First-principles data

| compound | system | functional | remark | theoretical widest gap near the Fermi level [eV] |
|---|---|---|---|---|
| thortveitite-type scandium digermanate | substitutional Bi impurity at the Ge site, substituted fraction x = 1/6 | DSH | doubtful | 3.353 |